DFT results

Compound	Space group	System	Functional	Remark	log₁₀ solubility of I (I/host atomic ratio) at 100 °C	log₁₀ solubility of I (I/host atomic ratio) at 400 °C	log₁₀ solubility of I (I/host atomic ratio) at 800 °C
Al	Fm-3m	interstitial I, I takes a site of Al and pushes that atom out, under 1 bar of I2, if no compound forms	r2SCAN+rVV10 on rescaled r2SCAN geometries	not checked against measurements; the small cell strains the interstitial, raising its energy	-89.2	-50.9	-33.1